DFT results

Formula & Space group & Case & Functional & Result \\
\hline
monoclinic As$_{2}$STe$_{2}$ & P2/m & lattice parameters set to Sb$_{2}$STe$_{2}$ values & HSE06+D3(BJ) & calculated bandgap energy 0.44 eV \\
CsNa2PSe4 & I-42m & - & r²SCAN & average volume per atom 31.2 Å³/atom \\